r2SCAN + spin-orbit coupling gives FeMn2Ru (I4/mmm) a magnetic anisotropy energy density of 0.76 MJ/m³ and a magnetic anisotropy energy (MAE) of 0.082 meV per magnetic atom. r2SCAN + spin-orbit coupling predicts that Br6CaKV (C2/c) has a magnetic anisotropy energy density of 0.011 MJ/m³ and a magnetic anisotropy energy (MAE) of 0.021 meV per magnetic atom. r2SCAN + spin-orbit coupling predicts that Ga6Mn2Sc3 (Pnma) has a magnetic anisotropy energy density of 0.059 MJ/m³ and a magnetic anisotropy energy (MAE) of 0.034 meV per magnetic atom. r2SCAN + spin-orbit coupling predicts that Co2Ni2V (C2/m) has a magnetic anisotropy energy density of 0.35 MJ/m³, a magnetic anisotropy energy (MAE) of 0.024 meV per magnetic atom, a magnetocrystalline anisotropy field μ₀H_A of 1.1 T, a hardness parameter κ of 0.85 and an upper limit of the energy product of 122 kJ/m³. r2SCAN + spin-orbit coupling predicts that CuFe2Pd6 (Fmmm) has a magnetic anisotropy energy density of 0.0065 MJ/m³ and a magnetic anisotropy energy (MAE) of 0.0026 meV per magnetic atom. r2SCAN + spin-orbit coupling gives MoFe2Pt9 (P4/mmm) a magnetic anisotropy energy density of 0.29 MJ/m³ and a magnetic anisotropy energy (MAE) of 0.16 meV per magnetic atom. r2SCAN + spin-orbit coupling predicts that V8Mn (I4/mmm) has a magnetic anisotropy energy density of 0.0066 MJ/m³, a magnetic anisotropy energy (MAE) of 0.0048 meV per magnetic atom and a spin magnetization of 0.15 T. r2SCAN + spin-orbit coupling gives CaCo3Ga2 (P6/mmm) a magnetic anisotropy energy density of 0.30 MJ/m³ and a magnetic anisotropy energy (MAE) of 0.057 meV per magnetic atom.